First-principles data

Formula  System  Functional  Remark  Result
bare W(110) slab  reaction [C4H9S]* + MoO2Br2 → Br* + [C4H9S]MoO2Br at a full inhibitor layer of butanethiol (bound by BuSH → C4H9S* + ½ H2; 6.1 per nm²), 1.48 nm² periodic slab, gas held at 10 Pa  transition-state theory on r2SCAN+rVV10  not checked against measurements; from a constrained structure, not a true saddle; the adsorbed precursor is ionized, so this holds only at about one per cell; the separated products may be too high; the top may be a constrained point on the way into the layer; with estimated vibrations  log10 of the site-normalized net reaction rate in s⁻¹ at 250 °C, with competing channels neglected -21.7; log10 of the site-normalized net reaction rate in s⁻¹ at 400 °C, with competing channels neglected -17.1; log10 of the site-normalized net reaction rate in s⁻¹ at 550 °C, with competing channels neglected -14.2
clean TiN(100)  reaction 2 C2H5S* → C4H10S* + S* at a full inhibitor layer of ethanethiol (bound by EtSH → C2H5S* + ½ H2; 5.0 per nm²), in-plane cell area 1.78 nm²  optB88-vdW//r2SCAN+rVV10  r2SCAN+rVV10 missed its lab check on layers' densities and losses  E$_{a}$ 1.37 eV
a-SiO$_{2}$ with an OH site density of 4.1 sites/nm²  reaction O-H* + Ru(EtCp)2 → O-Ru(EtCp)* + EtCpH (Ru(EtCp)2 = bis(ethylcyclopentadienyl)ruthenium) at a full inhibitor layer of (dimethylamino)dimethyl(octyl)silane (bound by SiMe2(nOct)(NMe2) + H* → SiC10H23* + C2H7N; 2.8 per nm²), in-plane cell area 1.45 nm²  r2SCAN+rVV10  not checked against measurements; from a constrained structure, not a true saddle; one patch of a glass that a learned potential made; the slab has a lower form  ΔE$_{TS}$ (vs. separated reactants) 6.64 eV; activation energy from the adsorbed state 7.71 eV
a-Ta$_{2}$O$_{5}$ with an OH site density of 4.7 sites/nm²  bis(cyclopentadienyl)dihydridomolybdenum adsorbed, in-plane cell area 1.27 nm²  r2SCAN+rVV10  not checked against measurements; one patch of a glass that a learned potential made; the slab has a lower form  adsorption energy for molecular (undissociated) adsorption, negative if favourable -1.33 eV
a-Si$_{3}$N$_{4}$ with an areal density of 4.3 per nm² for NH$_{2}$ and 4.3 per nm² for NH  inhibitor layer of octylphosphonic acid (bound by OctPO3H2 + NH2* → PC8H18O3* + NH3), in-plane cell area 1.16 nm²  optB88-vdW//r2SCAN+rVV10  r2SCAN+rVV10 missed its lab check on layers' densities and losses; one patch of a glass that a learned potential made; the slab has a lower form  saturation coverage, until sites run out or further molecules gain over 0.9 eV less than the first 4.3 molecules per nm²
Cl-passivated Si(100)-2×1 with each dimer atom bonded to one Cl  methoxo(methyl)bis(methylcyclopentadienyl)hafnium adsorbed, in-plane cell area 1.18 nm²  HSE06-D3(BJ)//r2SCAN+rVV10  not checked against measurements  adsorption energy for molecular (undissociated) adsorption, negative if favourable -0.69 eV
amorphous HfO2 with 6.7 OH per nm²  reaction [C6H6N]* + GaMe3 → Me* + [C6H6N]GaMe2 (GaMe3 = trimethylgallium) at a full inhibitor layer of aniline (bound by aniline + OH* → C6H6N* + H2O; 4.2 per nm²), 1.19 nm² cell, gas at 10 Pa  transition-state theory on optB88-vdW//r2SCAN+rVV10  not checked against measurements; from a constrained structure, not a true saddle; one patch of a glass that a learned potential made; with estimated vibrations  decadic logarithm of the rate coefficient in s⁻¹ for reaction out of the adsorbed state at 250 °C -9.1
bare Ru(0001) slab  reaction [C9H22NO3Si]* + Ru(tmm)(CO)3 → [C9H22NO3Si]Ru(tmm)(CO)2* + CO (Ru(tmm)(CO)3 = tricarbonyl(trimethylenemethane)ruthenium) at a full inhibitor layer of (3-aminopropyl)triethoxysilane (bound by APTES → SiC9H22NO3* + ½ H2; 1.3 per nm²), 1.57 nm² periodic slab, gas held at 10 Pa  transition-state theory on r2SCAN+rVV10  not checked against measurements; from a constrained structure, not a true saddle; the final products' energy is unknown; with estimated vibrations  log10 of the site-normalized net reaction rate in s⁻¹ at 150 °C, with competing channels neglected -23.0; log10 of the site-normalized net reaction rate in s⁻¹ at 250 °C, with competing channels neglected -18.9; log10 of the site-normalized net reaction rate in s⁻¹ at 350 °C, with competing channels neglected -16.0
bare Mo(110) slab  dicarbonyl(cyclopentadienyl)cobalt adsorbed, in-plane cell area 1.12 nm²  r2SCAN+rVV10  a structure isn't fully relaxed; the adsorbed molecule has a nearly broken bond  adsorption energy for molecular (undissociated) adsorption, negative if favourable -4.82 eV
amorphous Al2O3 with 7.2 OH per nm²  bis(acetylacetonato)dioxomolybdenum adsorbed on a full inhibitor layer of acetylacetone (enol) (bound by Hacac + OH* → C5H7O2* + H2O; 3.6 per nm²), 1.11 nm² cell, gas at 10 Pa  transition-state theory on r2SCAN+rVV10  not checked against measurements; crowded by its periodic images; one patch of a glass that a learned potential made; the slab has a lower form; with estimated vibrations  log10 of the equilibrium fractional coverage by the intact molecule at 250 °C, ignoring reactions -8.2
rutile SnO$_{2}$(110) with 4.7 nm⁻² terminal OH and 4.7 nm⁻² bridging OH  reaction O-[C3H9Si]* + MoO2Cl2 → O-MoO2Cl* + [C3H9Si]Cl at a full inhibitor layer of (dimethylamino)trimethylsilane (bound by SiMe3(NMe2) + H* → SiC3H9* + C2H7N; 2.3 per nm²), 1.29 nm² periodic slab, gas held at 10 Pa  transition-state theory on HSE06-D3(BJ)//r2SCAN+rVV10  not checked against measurements; an unconfirmed saddle; sensitive to the slab's thickness; with estimated vibrations  log10 of the site-normalized net reaction rate in s⁻¹ at 250 °C, with competing channels neglected -18.1; log10 of the site-normalized net reaction rate in s⁻¹ at 400 °C, with competing channels neglected -14.1; log10 of the site-normalized net reaction rate in s⁻¹ at 550 °C, with competing channels neglected -11.5
bare TaN(100) (cubic, distorted)  reaction HfCp2Cl2 → Hf(C5H5)Cl2* + C5H5* (HfCp2Cl2 = dichlorobis(cyclopentadienyl)hafnium), in-plane cell area 1.54 nm²  RPBE//r2SCAN+rVV10  not checked against measurements; a structure isn't fully relaxed; its electronic state is in doubt; the ideal slab's distortion is peculiar to this cell  ΔE$_{rxn}$ (separated reactants → adsorbed products, surface annealed) -0.17 eV